K2RhO3 (space group P63/mcm) by DFT-r2SCAN => electron effective mass m* 13.00 m0
Ba1 O4 Pa1 Rb1 (space group I4mm, No. 107) by DFT-r2SCAN => electron effective mass m* 36.00 m0
O10 Sr1 V4 (space group P1̄, No. 2) by r2SCAN+U => electron effective mass m* 12.00 m0
K2 Li2 Se4 Ti1 (space group I4̄2m, No. 121) by r2SCAN+rVV10 => electron effective mass m* 2.40 m0
Br6 Ga1 Li1 Pa1 (space group P3̄1c, No. 163) by r2SCAN+rVV10 => electron effective mass m* 24.00 m0
NiAl2O4 (space group Imma) by r2SCAN+U => electron effective mass m* 2.70 m0
Cu1 Ga1 Hg2 Se4 (space group I4̄, No. 82) by HSE06 + SOC => electron effective mass m* 0.06 m0
I1 Li1 O6 Ra2 (space group Fm3̄m, No. 225) by DFT-r2SCAN => electron effective mass m* 0.57 m0